crystal; symmetry; method; hole mass (harmonic mean over directions) [m_e]; shear modulus (Hill average) [GPa]; Young's modulus (Hill average) [GPa]; elastic constant C11 [GPa]; elastic constant C12 [GPa]; elastic constant C44 [GPa]
Cl6IrNaRb2; Fm-3m, cubic; PBEsol; 2.158; 12.27; 31.58; 49.70; 12.23; 9.18